Simulation summary

optB86b-vdW on r²SCAN geometries predicts that V migration by the vacancy mechanism in HfN (Fm-3m) (on Hf's site, paired with a vacancy of Hf) has a transition-state vanadium magnetic moment of 0 μ_B. optB86b-vdW on r²SCAN geometries gives interstitial vanadium diffusion in ZrSi2 (Cmcm) (lattice parameters ordered b > a > c) a transition-state vanadium magnetic moment of 0 μ_B.